First-principles data

- a 5-atom Co cluster on Ru(0001), with a quarter layer of O in hcp hollows (2×2), unreacted with the surface: RPBE (remark: the same calculation in r2SCAN+rVV10 missed its lab check; rests on an intact structure that is metastable against reacting with the surface) energy of the heaped or upright form less the flat-lying form 0.13 eV
- one Sb atom on free-standing pristine monolayer 1H-NbS2: r2SCAN+rVV10 on rev-vdW-DF2 geometries (remark: not checked against measurements; noisy, as this method makes the sheet falsely magnetic) Eb for penetration through the sheet, from the landing site 5.35 eV
- the reaction CCO* → C2* + O* on Ni(111): RPBE//rev-vdW-DF2 (remark: not checked against measurements) reaction energy for separately adsorbed reactants and products 1.00 eV
- β-Si3N4(0001) with 6.0 OH and 6.0 NH per nm², reaction N-H* + hexyne → N-(hexyne·H)* (hexyne = 3-hexyne), 1.50 nm² cell: HSE06-D3(BJ)//r2SCAN+rVV10 (remark: not checked against measurements; the slab has a lower form) adsorbed-product state energy with respect to the isolated reactants -0.46 eV
- bare (110) face of molybdenum, reaction Si(nPr)(OMe)3 → SiC5H13O2* + CH2O* + H* (in which further bonds part too; Si(nPr)(OMe)3 = trimethoxy(propyl)silane), simulation cell cross-section 1.12 nm²: r2SCAN+rVV10 dTS(C–H) of the bond cleaved in the reaction 1.49 Å, lower bound for the imaginary normal-mode frequency of the first-order saddle point 1108 1/cm
- ZrRe2 (P63/mmc), r2SCAN structure: HSE06 G/A (ballistic) across (0001) 0.651 ×10¹⁵ S/m², G/A (ballistic) across (10-10) 0.584 ×10¹⁵ S/m², G/A (ballistic) across (11-20) 0.594 ×10¹⁵ S/m², G/A (ballistic) across (10-11) 0.618 ×10¹⁵ S/m²
- hydroxylated bixbyite In2O3(111) with 3.4×10¹⁴ cm⁻² bridging OH groups, reaction O-H* + InMe3 → O-InMe2* + CH4 (first ligand exchange), periodic surface cell, 1.78 nm²: HSE06-D3(BJ)//r2SCAN+rVV10 (remark: r2SCAN+rVV10 missed its lab check on barriers) Ea from the adsorbed state 0.89 eV, ΔETS with reactants at infinite separation as reference -0.70 eV, backward barrier from an intermediate 1.35 eV, effective energy barrier including the desorption step (largest climb from any state to any later state) 0.89 eV
- near-interface V_Si in the Si(001)/SiO2 system, interface model 3, in Si, d = 8.8 Å from interface 2, site CN = 4 (Si), EF − EV(Si) = 0, referenced to Si: HSE06 (remark: one site in one model; not checked against measurements) formation energy, charge state +2 4.09 eV, formation energy, charge state +1 3.90 eV, formation energy, charge state 0 3.91 eV
- reaction TiCp2* + H* → Ti(Cp)* + CpH* on Al-terminated Al3Ti(110): r2SCAN+rVV10//rev-vdW-DF2 (remark: this method puts whole depositions too far uphill; a bond is so stretched that an adsorbate may be little more than its pieces) reaction energy for separately adsorbed reactants and products -0.44 eV
- Rh(CO)2 adsorption on Si-terminated MnP-type RhSi(011), axes ordered b < a < c: rev-vdW-DF2 (remark: this method missed its lab check) formation energy taking Rh(s), CH4(g), H2O(g) and H2(g) as the reference states 2.24 eV
- a shorted capacitor of tetragonal (P4mm) PbTiO3 (001) between Al(001) electrodes, 17 cation planes thick, ending in TiO2, fcc Al strained to fit the film, abrupt single-domain model: spin-polarized r2SCAN+rVV10 on geometries relaxed without spin (remark: the same calculation in r2SCAN+rVV10 missed its lab check; sensitive to the k-mesh; carriers spilled into the film in r2SCAN+rVV10, so barriers and fields reflect a pinned band edge, not the interface; includes any change in the interface's bonding) n-type Schottky barrier for P away from the electrode relative to P toward it 0.11 eV
- a free-standing (100) film of 6 cation layers cut from antipolar orthorhombic (Pbca) HfO2, indexed on a 10.0 × 5.2 × 5.0 Å cell, with 1 × (O replaced by 2 Cl) on each face per 26 Å² cell: one-shot HSE06 on r2SCAN+rVV10 orbitals and geometries (remark: not checked against measurements; the k-mesh can miss a band edge) mean ionization potential (IP) of the top and bottom surfaces 8.35 eV, electron affinity χ (two-surface average) 3.68 eV, calculated bandgap (counting any surface states) 4.67 eV
- SiOCH model surface of methylated a-SiO2 (2.8 Si-CH3/nm², 1.4 OH/nm²), reaction C-H* + RuO4 → C-(RuO4·H)* at a full inhibitor layer of methanesulfonic acid (bound by MeSO3H + OH* → CH3SO3* + H2O; 0.7 per nm²), lateral cell area 1.45 nm², under 10 Pa of gas: transition-state theory on r2SCAN+rVV10 (remark: not checked against measurements; one patch of a glass that a learned potential made; the product can fall back, so it assumes a further step that takes 1 s; the slab may have a lower form; with estimated vibrations) log10 of the net rate per site in s⁻¹ at 150 °C, for this reaction in the absence of competing ones -9.0, log10 of the net rate per site in s⁻¹ at 250 °C, for this reaction in the absence of competing ones -7.4, log10 of the net rate per site in s⁻¹ at 350 °C, for this reaction in the absence of competing ones -8.0
- InGaZnO4 (No. 10), vacancy-silicon pair (V_O–Si_Ga), ordered cation arrangement, at the O site with 1 Ga and 3 In nearest neighbours, mean distance 2.15 Å, net magnetization 1 μB in charge state +2 and 0 μB in charge state +1, metastable structure in charge state +1: r2SCAN + one-dimensional multiphonon theory with HSE06 coupling (remark: one charge is never the lowest (negative U); the pair isn't bound at some charges; near or past the s-wave limit, so it only shows fast capture; such values missed their lab check badly, and real capture can be far faster) direct MPE electron capture cross section at 300 K (initial charge +2) 1.9e-13 cm²
- free sheet of graphene, one impact of a neutral 25 eV Ar atom, normal incidence, impact parameters 1.10 and 1.11 Å to two top-layer C atoms, slab at 0 K, depth measured from the topmost host atom, positive inward: r2SCAN molecular dynamics (remark: one trajectory, not a mean) projectile depth d(t = 72.3 fs) -1.72 Å, projectile depth d(t = 95.7 fs) -2.36 Å
- reactant-complex minimum on the gas-phase potential energy surface for HfCl4 + cyclo[NHSiH2NHSiH2] → Hf(NHSiH2NHSiH2Cl)Cl3, singlet; second reactant: a molecular model of a silazane ring of two Si; surface modeled: silicon nitride: ωB97X-D3(BJ) (remark: a structure keeps a stray imaginary mode) S_rel (298 K, 1 bar, separated reactants as zero) -165.0 J/(mol K)